Simulation summary

1. Ga7P4As3 in R3m: DFT (PBEsol) harmonic mean of the directional hole effective masses 0.176 m0
2. ordered Ga0.4Sc0.6N in C2/m: DFT (PBEsol) harmonic mean of the directional hole effective masses 0.465 m0
3. Sr3SiN3 in R-3: SCAN harmonic mean of the directional hole effective masses 0.644 m0
4. Cd2Mg4Se3S3 in P1: DFT (r2SCAN) harmonic mean of the directional hole effective masses 0.701 m0
5. NaLiNb2Te4 in P-3m1: DFT (PBEsol) harmonic mean of the directional hole effective masses 0.907 m0, Voigt–Reuss–Hill shear modulus 33.19 GPa, E_Hill 82.44 GPa, elastic stiffness constant C11 107.5 GPa, elastic stiffness constant C12 28.49 GPa
6. C12H8AuN5O3 in C2: r2SCAN+rVV10 harmonic mean of the directional hole effective masses 4.422 m0
7. Ge2H12Al2N2 in P21/c: DFT-LDA harmonic mean of the directional hole effective masses 1.384 m0
8. Fr3HF2 in P-3m1: r2SCAN+SOC (remark: doubtful) harmonic mean of the directional hole effective masses 8.181 m0